DFT results

PET-MAD-S 1.6 (machine-learned potential) run on Al5 As7 In2 (space group I-4m2) finished: elastic stiffness c44 = 45.69 GPa
PET-OMat-S (machine-learned potential) run on Fe2 La1 O6 Sb1 (space group R3) finished: elastic stiffness c44 = 37.29 GPa, Voigt-Reuss-Hill Poisson ratio ν_VRH = 0.299, polycrystalline longitudinal sound velocity = 5.136 km/s, transverse elastic wave velocity in the polycrystal = 2.748 km/s, Debye characteristic temperature from elastic data = 391.1 K